Computed values

Compound; Space group; Case; Method; Remark; Result
φ-AgIn2; I4/mcm; -; PET-OMat-S (machine-learned potential); -; formation energy per atom -0.03 eV/atom
orthorhombic La2CuNi2; Immm; -; vdW-DF-C09; -; formation energy per atom -0.19 eV/atom
rhombohedral NiAuCu2; R3m; -; PET-OMat-S (machine-learned potential); -; "shear modulus (VRH average) 45.75 GPa; Young's modulus (Voigt–Reuss–Hill average) 124.7 GPa; elastic tensor component C11 228.0 GPa; elastic tensor component C12 128.8 GPa; elastic tensor component C13 106.0 GPa; elastic tensor component C33 232.0 GPa"
Ta2Nb3C2N3; P-6m2; -; vdW-DF-cx; -; atomic volume 11.0 Å^3/atom
tetragonal Ti4Pd; I4/mmm; -; optB86b-vdW; doubtful: it includes the strain energy of another functional's geometry; formation energy per atom -0.24 eV/atom
hexagonal NaGeSb; P63mc; +2% biaxial strain in the (0001) plane; optB88-vdW; -; atomic volume 28.8 Å^3/atom
rhombohedral RbK2LaBr6; R3; +0.5% biaxial strain in the (0001) plane; WC; -; "E_strain 0.135 meV atom⁻¹; half-trace of the in-plane stress tensor (compression negative) 0.107 GPa"
tetragonal AgScS2; P-4m2; -; BEEF-vdW; -; "hole effective mass (harmonic mean over directions) 1.150 m_e; shear modulus (VRH average) 9.95 GPa; Young's modulus (Voigt–Reuss–Hill average) 28.01 GPa; elastic tensor component C11 75.36 GPa; elastic tensor component C12 38.68 GPa"
orthorhombic PtSi2; Pnnm; -; r²SCAN; -; atomic volume 16.0 Å^3/atom
BeAg2TiS4; I-42m; -3% uniaxial strain along [100], other dimensions held; r²SCAN; -; lowest zone-center optical phonon frequency (negative if imaginary) 44.07 cm^-1
tetragonal Li2InAsS4; I-42m; -; PET-MAD-S 1.6 (machine-learned potential); without LO-TO splitting; maximum zone-center phonon frequency (no LO-TO splitting) 393 cm^-1
rhombohedral Be2Mg2Se3Te; R3m; -; rSCAN; -; atomic volume 23.1 Å^3/atom